DFT results

* PbFe5(HSO4)7(SO4)5 in P1: r2SCAN+U+rVV10 calculated density 3.08 g/cc, energy above the lowest-energy combination of other phases 19 meV per atom
* trigonal Ba7ThTa15MoO48 in P3: r2SCAN calculated density 7.20 g/cc, energy above the lowest-energy combination of other phases 53 meV per atom, cohesive energy (E_coh) 7.12 eV atom⁻¹
* La4Si4O13 in P-1: r2SCAN calculated density 4.97 g/cc, energy above the lowest-energy combination of other phases 37 meV per atom, cohesive energy (E_coh) 6.79 eV atom⁻¹
* trigonal BaTi30Mo6N39 in P-31m: r2SCAN calculated density 5.76 g/cc, energy above the lowest-energy combination of other phases 34 meV per atom, cohesive energy (E_coh) 6.42 eV atom⁻¹, DOS at the Fermi level 0.36 per eV per atom